amorphous InGaZnO4 (cooled at 270 K/ps), Zn atom (bonded to 4 O at 1.89 to 2.06 Å), defect-free, quenched sample 8 / HSE06 on r2SCAN geometries (remark: such values missed their lab check; a learned potential made the glass) / ⁶⁷Zn quadrupole coupling C_Q (eQV_zz/h): -24.6 MHz